{"formula": "orthorhombic Ge3 O8 Sn1", "sg": "Cmmm", "case": "-1.2% uniaxial strain along [010]", "xc": "PET-OMat-S (machine-learned potential)", "average volume per atom [Å³/atom]": 10.4}
{"formula": "ZnMnSeS", "sg": "P3m1", "case": "-1.6% biaxial strain in the (0001) plane", "xc": "PBE", "strain component in the direction normal to (0001) [%]": 1.266}
{"formula": "orthorhombic Hf2 La1 Na1 O6", "sg": "Amm2", "xc": "LAK", "electron band mass [m_0]": 0.98}
{"formula": "TaNb2W3C5", "sg": "Cm", "case": "+1% biaxial strain in the (010) plane", "xc": "r2SCAN", "computed band-gap energy [eV]": 0.00}